| Formula | Space group | System | Functional | Remark | Result | experimental value |
|---|---|---|---|---|---|---|
| (101) D0c Pt3Al surface | - | 8.9 Å film | DFT (PBE) | - | density of states within about 0.2 eV of the Fermi level 0.866 states/eV per atom | - |
| ReFe3 | P63/mmc | (0001) surface, 10.0 Å film | r2SCAN meta-GGA | doubtful | work function 5.20 eV | - |
| hafnium orthosilicate | Pmma, #51 | - | RPBE | doubtful: it includes the strain energy of another functional's geometry | energy of formation -2.94 eV/atom | HfSiO4 (hafnon (zircon structure), I41/amd): formation enthalpy -2050.6 kJ/mol (298 K, drop solution calorimetry) |
| BiSbN2F2 | C2/c, #15 | - | PBE+D3(BJ) | - | computed smallest direct gap 2.028 eV | - |
| calcium magnesium fluoride (CaMgF4) | I4_1md, #109 | gold atom occupying a calcium lattice site (Au_{Ca}), 1 in 4 | PBE+D3 | doubtful: it includes the strain energy of another functional's geometry | substitution energy 9.59 eV | - |
| WTeSe | - | 2D sheet | DFT (PBE) | doubtful | electron affinity 4.52 eV | - |
| HfTi2Fe | P4/mmm | (110) surface, 8.4 Å film | DFT (PBE) | doubtful: it includes the strain energy of another functional's geometry | surface energy 1.70 J/m2 | - |
| (010) Cu2ClBr surface | Pmc2_1, #26 | 13.2 Å film | DFT (PBEsol) | - | ionization energy 5.21 eV | - |
| BaHfTe3 | Pnma | (100) surface, 16.1 Å film | DFT (PBEsol) | - | electron affinity 4.45 eV | - |
| hafnium titanium nitride (HfTi3N4) | P4/mmm, #123 | - | DFT (PBE) | - | lattice constant a 3.075 Å; lattice constant c 8.657 Å | - |
| molybdenum tungsten sulfide (MoW3S8) | - | 2D sheet | Stillinger-Weber (force field) | doubtful: the cell and its end members may not have kept one structure | energy of mixing from WS2 and MoS2 as such sheets 0.053 meV/atom | - |
| Fe-Co compound FeCo4 | I4/mmm, #139 | (110) surface, 7.1 Å film | DFT (PBE) | - | net moment 1.92 μB/atom | - |